Formula & Space group & Case & Theory & Density of states within about 0.4 eV of the Fermi level [states/eV per atom] \\
\hline
Ti2Rh & I4/mmm & Nb substituting for Ti, 10% Nb & r2SCAN+rVV10 & 0.553 \\
HfPd2In & P4/mmm & neutral Pd vacancy, 32-atom cell & r²SCAN & 0.471 \\
Ta4NbMo2C7 & Cm & W substituting for Mo (site 1 of 2), 1 in 6 & optB88-vdW & 0.385 \\
Mg-Sc-In compound MgSc$_2$In & #63 & neutral Mg-site vacancy (V$_\text{Mg}$), cell size N$_{atoms}$ = 32 & r²SCAN & 0.771 \\